First-principles data

When the 197Au Mössbauer parameters of TaNb$_2$Au in Cmmm is calculated with r2SCAN, the quadrupolar splitting for Au is -1.99 mm/s, the V$_{zz}$(Au) is -17.4 ×10²¹ V/m² and the EFG asymmetry (Au) is 0.69.
When the 197Au Mössbauer parameters of Ca$_2$Pd$_2$Au in C2/c is calculated with r2SCAN, the quadrupolar splitting for Au is -2.13 mm/s, the V$_{zz}$(Au) is -20.0 ×10²¹ V/m² and the EFG asymmetry (Au) is 0.08.
When the 197Au Mössbauer parameters of Ca$_2$AuZn$_2$As$_3$ in P6$_3$/mmc is calculated with r2SCAN, the quadrupolar splitting for Au is 5.11 mm/s, the V$_{zz}$(Au) is 48.2 ×10²¹ V/m² and the EFG asymmetry (Au) is 0.00.
When the 197Au Mössbauer parameters of Mn$_2$RhAu in Pmmm is calculated with r2SCAN, the quadrupolar splitting for Au is -1.82 mm/s, the V$_{zz}$(Au) is -16.4 ×10²¹ V/m² and the EFG asymmetry (Au) is 0.56.
When the 197Au Mössbauer spectrum of CsAu3Se2 in P-3m1 is calculated with r²SCAN+rVV10, the quadrupolar splitting for Au is -4.39 mm/s, the V$_{zz}$(Au) is -41.3 ×10²¹ V/m² and the EFG asymmetry (Au) is 0.13.
We ran r2SCAN on the 193Ir Mössbauer parameters of Ti$_2$Ir$_2$Cu$_2$GaAl in P-4m2 and found that its quadrupolar splitting for Ir is -0.04 mm/s, its V$_{zz}$(Ir) is -0.26 ×10²¹ V/m² and its EFG asymmetry (Ir) is 0.12.
We ran r²SCAN+rVV10 on the 197Au Mössbauer parameters of Y$_8$AuSb$_3$Te$_4$ in R-3m and found that its quadrupolar splitting for Au is -1.47 mm/s, its V$_{zz}$(Au) is -13.9 ×10²¹ V/m² and its EFG asymmetry (Au) is 0.00.
When the 197Au Mössbauer spectrum of Y2AuGe2 in P4/mbm is calculated with r2SCAN, the quadrupolar splitting for Au is -0.34 mm/s, the V$_{zz}$(Au) is -3.19 ×10²¹ V/m² and the EFG asymmetry (Au) is 0.00.
When the 197Au Mössbauer spectrum of CeAuPb in P63/mmc is calculated with r2SCAN, the quadrupolar splitting for Au is 2.28 mm/s, the V$_{zz}$(Au) is 21.5 ×10²¹ V/m² and the EFG asymmetry (Au) is 0.02.
When the 197Au Mössbauer parameters of Ca$_2$AuSi$_3$ in Fmmm is calculated with r2SCAN, the quadrupolar splitting for Au is 4.03 mm/s, the V$_{zz}$(Au) is 38.0 ×10²¹ V/m² and the EFG asymmetry (Au) is 0.03.
We ran r²SCAN+rVV10 on the 197Au Mössbauer parameters of KAu$_2$AsS$_4$ in I222 and found that its quadrupolar splitting for Au is -4.94 mm/s, its V$_{zz}$(Au) is -46.4 ×10²¹ V/m² and its EFG asymmetry (Au) is 0.18.
When the 197Au Mössbauer parameters of Au$_2$HfIn in P4/mmm is calculated with r2SCAN, the quadrupolar splitting for Au is -0.25 mm/s, the V$_{zz}$(Au) is -2.33 ×10²¹ V/m² and the EFG asymmetry (Au) is 0.00.
We ran r2SCAN on the 193Ir Mössbauer spectrum of La5Ir3In2 in I213 and found that its quadrupolar splitting for Ir is 5.95 mm/s, its V$_{zz}$(Ir) is 34.0 ×10²¹ V/m² and its EFG asymmetry (Ir) is 0.93.
When the 193Ir Mössbauer parameters of HfTi$_4$Ir in C2/m is calculated with r2SCAN, the quadrupolar splitting for Ir is -1.16 mm/s, the V$_{zz}$(Ir) is -7.09 ×10²¹ V/m² and the EFG asymmetry (Ir) is 0.63.
When the 197Au Mössbauer parameters of RbCeAuSe$_3$ in Cmcm is calculated with r²SCAN+rVV10, the quadrupolar splitting for Au is -1.02 mm/s, the V$_{zz}$(Au) is -9.60 ×10²¹ V/m² and the EFG asymmetry (Au) is 0.10.
We ran r2SCAN on the 197Au Mössbauer parameters of Zr$_2$AuAl$_2$ in P4/mbm and found that its quadrupolar splitting for Au is -0.37 mm/s, its V$_{zz}$(Au) is -3.48 ×10²¹ V/m² and its EFG asymmetry (Au) is 0.00.
When the 197Au Mössbauer parameters of MnPd$_4$Au in Cmmm is calculated with r2SCAN, the quadrupolar splitting for Au is -1.04 mm/s, the V$_{zz}$(Au) is -9.71 ×10²¹ V/m² and the EFG asymmetry (Au) is 0.25.
When the 193Ir Mössbauer parameters of RhIrBr$_6$ in C2 is calculated with r²SCAN+rVV10, the quadrupolar splitting for Ir is 0.44 mm/s, the V$_{zz}$(Ir) is 2.84 ×10²¹ V/m² and the EFG asymmetry (Ir) is 0.02.
When the 193Ir Mössbauer parameters of Sc$_2$IrZn in P4/mmm is calculated with r2SCAN, the quadrupolar splitting for Ir is 0.27 mm/s, the V$_{zz}$(Ir) is 1.75 ×10²¹ V/m² and the EFG asymmetry (Ir) is 0.00.
We ran r2SCAN on the 193Ir Mössbauer spectrum of LaIrSn2 in Cmcm and found that its quadrupolar splitting for Ir is -1.59 mm/s, its V$_{zz}$(Ir) is -9.61 ×10²¹ V/m² and its EFG asymmetry (Ir) is 0.68.
We ran r2SCAN on the 193Ir Mössbauer spectrum of Ta4Rh5Ir4 in I4/m and found that its quadrupolar splitting for Ir is 0.79 mm/s, its V$_{zz}$(Ir) is 4.67 ×10²¹ V/m² and its EFG asymmetry (Ir) is 0.75.
When the 193Ir Mössbauer spectrum of BaIrAl6 in P4/mmm is calculated with r2SCAN, the quadrupolar splitting for Ir is 1.19 mm/s, the V$_{zz}$(Ir) is 7.72 ×10²¹ V/m² and the EFG asymmetry (Ir) is 0.00.
When the 197Au Mössbauer parameters of K$_2$AuP in Cmcm is calculated with r²SCAN+rVV10, the quadrupolar splitting for Au is -6.11 mm/s, the V$_{zz}$(Au) is -57.4 ×10²¹ V/m² and the EFG asymmetry (Au) is 0.14.
We ran r2SCAN on the 197Au Mössbauer parameters of ScPd$_{14}$Au in P4/mmm and found that its quadrupolar splitting for Au is 0.26 mm/s, its V$_{zz}$(Au) is 2.43 ×10²¹ V/m² and its EFG asymmetry (Au) is 0.00.
We ran r2SCAN on the 197Au Mössbauer parameters of Mg$_3$AuBi in P2$_1$/m and found that its quadrupolar splitting for Au is 2.66 mm/s, its V$_{zz}$(Au) is 25.1 ×10²¹ V/m² and its EFG asymmetry (Au) is 0.07.
When the 193Ir Mössbauer spectrum of YSc3Ir4 in P4/mmm is calculated with r2SCAN, the quadrupolar splitting for Ir is 1.30 mm/s, the V$_{zz}$(Ir) is 7.99 ×10²¹ V/m² and the EFG asymmetry (Ir) is 0.60.
We ran r²SCAN+rVV10 on the 197Au Mössbauer parameters of AgAuTeSe$_3$ in P2$_1$/m and found that its quadrupolar splitting for Au is 2.29 mm/s, its V$_{zz}$(Au) is 21.6 ×10²¹ V/m² and its EFG asymmetry (Au) is 0.04.
When the 197Au Mössbauer parameters of Sc$_4$AuAlC$_2$ in P-6m2 is calculated with r2SCAN, the quadrupolar splitting for Au is 1.14 mm/s, the V$_{zz}$(Au) is 10.8 ×10²¹ V/m² and the EFG asymmetry (Au) is 0.00.
We ran r2SCAN on the 193Ir Mössbauer parameters of Ca$_2$Rh$_3$Ir in P6$_3$/mmc and found that its quadrupolar splitting for Ir is -2.02 mm/s, its V$_{zz}$(Ir) is -13.1 ×10²¹ V/m² and its EFG asymmetry (Ir) is 0.00.
When the 193Ir Mössbauer parameters of Ba$_3$Ru$_2$IrO$_9$ in R-3m is calculated with r2SCAN, the quadrupolar splitting for Ir is 3.14 mm/s, the V$_{zz}$(Ir) is 20.4 ×10²¹ V/m² and the EFG asymmetry (Ir) is 0.00.
We ran r2SCAN on the 197Au Mössbauer parameters of Mg$_4$NiAu$_2$ in R-3m and found that its quadrupolar splitting for Au is -0.29 mm/s, its V$_{zz}$(Au) is -2.69 ×10²¹ V/m² and its EFG asymmetry (Au) is 0.00.
We ran r2SCAN on the 193Ir Mössbauer spectrum of Y3MgRhIr2Sn2 in Amm2 and found that its quadrupolar splitting for Ir is 5.12 mm/s, its V$_{zz}$(Ir) is 30.0 ×10²¹ V/m² and its EFG asymmetry (Ir) is 0.82.